First-principles data

We ran the Wannier-Mott model (on r2SCAN's masses and permittivity) on PbSb2O6-type CaSb2O6 and found that its excitonic binding energy E_B from the Mott–Wannier model is 0.447 eV and its effective Bohr radius of the Mott-Wannier exciton is 4.8 angstrom.
When GaHg2AgS4 in No. 121 is calculated with the Wannier-Mott model (on r2SCAN's masses and permittivity), the excitonic binding energy E_B from the Mott–Wannier model is 0.013 eV and the effective Bohr radius of the Mott-Wannier exciton is 68.2 angstrom.
We ran the Wannier-Mott model (on r2SCAN's masses and permittivity) on GeTe2 in No. 122 and found that its excitonic binding energy E_B from the Mott–Wannier model is 0.0229 eV and its effective Bohr radius of the Mott-Wannier exciton is 28.8 angstrom.
When RbSmSe4 in P4/nbm is calculated with the Wannier-Mott model (on r2SCAN's masses and permittivity), the excitonic binding energy E_B from the Mott–Wannier model is 0.101 eV and the effective Bohr radius of the Mott-Wannier exciton is 11.6 angstrom.
When NbBiO4 in No. 60 is calculated with the Wannier-Mott model (on r2SCAN's masses and permittivity), the excitonic binding energy E_B from the Mott–Wannier model is 0.295 eV and the effective Bohr radius of the Mott-Wannier exciton is 4.2 angstrom.
When CdNaCl3 in No. 62 is calculated with the Wannier-Mott model (on r2SCAN's masses and permittivity), the excitonic binding energy E_B from the Mott–Wannier model is 0.600 eV and the effective Bohr radius of the Mott-Wannier exciton is 4.1 angstrom.
When γ′-GaSe in No. 166 is calculated with the Wannier-Mott model (on r2SCAN's masses and permittivity), the excitonic binding energy E_B from the Mott–Wannier model is 0.024 eV and the effective Bohr radius of the Mott-Wannier exciton is 42.9 angstrom.